Calculated properties

[r2SCAN+U] CoGeF6 (R-3): vibrational free energy (50 K) = 59 meV/atom, vibrational free energy (100 K) = 58 meV/atom, vibrational free energy (200 K) = 47 meV/atom, vibrational free energy (298 K) = 29 meV/atom, vibrational free energy (600 K) = -64 meV/atom, vibrational free energy (1000 K) = -244 meV/atom
[r2SCAN + spin-orbit coupling] orthorhombic Ag2SO4 (Fddd): undoped conductivity over relaxation time (900 K) = 0.00035 ×10¹⁸ per Ω m s
[r2SCAN + spin-orbit coupling] Sr4BiNTe (I4mm) (remark: The undoped crystal's own electrons and holes change the coefficient by 10 μV/K or more up to 10¹⁸ per cm³ at 900 K, and the second set's often at heavier doping and lower temperature too. Those values hang on the gap, and on giving electrons and holes the same relaxation time. r2SCAN usually makes a gap too narrow. HSE06 gives these bands a gap of 0.94 eV): undoped carriers of each sign (600 K) = 2.3e+16 per cm³, undoped carriers of each sign (900 K) = 5.1e+17 per cm³
[DFT-r2SCAN] Mg2C3 (Pnnm): rms displacement along one axis (C, 0 K) = 5.7 pm, rms displacement along one axis (C, 300 K) = 8.1 pm, rms displacement along one axis (Mg, 0 K) = 5.4 pm, rms displacement along one axis (Mg, 300 K) = 8.5 pm
[r2SCAN+rVV10] W3Te2Se4 (P-6m2) (remark: has imaginary modes): most imaginary phonon frequency = -8 cm-1, highest phonon frequency = 302 cm-1
[HSE06 + spin-orbit coupling] InI (Cmcm), electrons: Seebeck coefficient at 600 K (doping 1e+18 per cm³) = -463 μV/K, Seebeck coefficient at 600 K (doping 1e+19 per cm³) = -270 μV/K, Seebeck coefficient at 600 K (doping 1e+20 per cm³) = -112 μV/K
[r2SCAN+rVV10 and r2SCAN] InSeF (C2/m): electron Frohlich coupling = 1.24, electron polaron binding = 36 meV, electron polaron mass = 0.30 m_e, hole Frohlich coupling = 2.44, hole polaron binding = 78 meV, mean longitudinal polar phonon = 29 meV
[r2SCAN+rVV10 and HSE06] MnC12N4H8Se2Cl2 (P-1): static permittivity = 5
[DFT-r2SCAN] Cu2CdSnSe3S (Cm), at 300 K: cubic forces at classical thermal displacements percent of harmonic = 23, four phonon percent of heat carrying phonons scattering = 18, tunnelling percent of conductivity = 2
[DFT-r2SCAN] SmMgPd (P-62m): superconducting temperature at other mu star without 4f moments (0.10) = 1.9 K, superconducting temperature at other mu star without 4f moments (0.16) = 0.73 K
[DFT-r2SCAN] Ni2ZrSn (Fm-3m): electron phonon coupling lambda = 0.75, three lowest branches share of lambda = 72 %, superconducting temperature = 2.8 K, superconducting temperature anisotropic = 2.9 K, superconducting temperature by McMillan's formula = 3.1 K, superconducting temperature by Allen and Dynes formula = 3.2 K
[DFT-r2SCAN] moganite (SiO2), at 300 K: median free path (heat carriers) = 8.7 nm, median speed (heat carriers) = 3.4 km/s, median lifetime (heat carriers) = 2.9 ps
[r2SCAN+U] ZnNiMnF6 (P-31c): vibrational free energy (50 K) = 49 meV/atom, vibrational free energy (100 K) = 47 meV/atom, vibrational free energy (200 K) = 36 meV/atom, vibrational free energy (298 K) = 15 meV/atom, vibrational free energy (600 K) = -87 meV/atom, vibrational free energy (1000 K) = -280 meV/atom
[DFT-r2SCAN] BaNb8O14 (Pbam), at 300 K: frequency below which heat is carried (50%) = 60 cm-1, frequency below which heat is carried (90%) = 172 cm-1
[HSE06 + spin-orbit coupling] potassium dawsonite (KAl(CO3)(OH)2), conduction electrons: Seebeck coefficient at 900 K (doping 1e+18 per cm³) = -585 μV/K, Seebeck coefficient at 900 K (doping 1e+19 per cm³) = -388 μV/K, Seebeck coefficient at 900 K (doping 1e+20 per cm³) = -205 μV/K, Seebeck coefficient at 900 K (doping 1e+21 per cm³) = -84 μV/K
[DFT-r2SCAN] Na3ScCl6 (P2_1/c): mean on site force constant (Na) = 28 N/m, mean on site force constant (Sc) = 166 N/m, mean on site force constant (Cl) = 60 N/m
[DFT-r2SCAN] Mg2TiO4 (P4122) (remark: signs depend on the cell's orientation): electrons' part of the Pockels coefficient (r41) = 0.00 pm/V
[HSE06 + spin-orbit coupling] Zn2Ti3O8 (P4332), holes: Seebeck coefficient at 600 K (doping 1e+18 per cm³) = 786 μV/K, Seebeck coefficient at 600 K (doping 1e+19 per cm³) = 588 μV/K, Seebeck coefficient at 600 K (doping 1e+20 per cm³) = 389 μV/K, Seebeck coefficient at 600 K (doping 1e+21 per cm³) = 194 μV/K
[DFT-r2SCAN] BaPdF4 (I4/mcm): computed band gap = 1.9 eV
[DFT-r2SCAN] Sr11Ir4O24 (I41/a): mean phonon frequency = 298 cm-1, Debye temperature of the mean phonon frequency = 571 K, widest phonon gap = 61 cm-1, zero point energy = 55.3 meV/atom, isochoric specific heat at 298 K = 0.375 J/(g K)
[r2SCAN+rVV10 and r2SCAN] WMo2Se2S4 (P3m1): strongest Raman line = 255 cm-1, strongest Raman line percent of area = 30, strongest Raman line efficiency = 1300 ×10⁻⁹ per cm per sr, total Raman efficiency = 4300 ×10⁻⁹ per cm per sr, mean electronic permittivity = 11.34
[r2SCAN+U] Sr3ZnNiO6 (R-3c), at 300 K: lattice thermal conductivity = 4.6 W/(m K), isotopically pure lattice thermal conductivity = 4.6 W/(m K), lattice thermal conductivity in 100 nm grains = 3.3 W/(m K), lattice thermal diffusivity = 1.7 mm²/s, isochoric heat capacity = 2.64 MJ/(m³ K), heat capacity weighted anharmonic linewidth percent of frequency = 2.4
[r2SCAN+rVV10] Y2SnSe4 (C2/m): rms displacement at 298 K (Se, a) = 0.116 Å, rms displacement at 298 K (Se, b) = 0.103 Å, rms displacement at 298 K (Se, c) = 0.102 Å
[r2SCAN+rVV10] Cs2AgNbSe4 (Fddd): energy above hull = 0.0 meV/atom, cohesive energy = 3.91 eV/atom, density = 4.71 g/cm³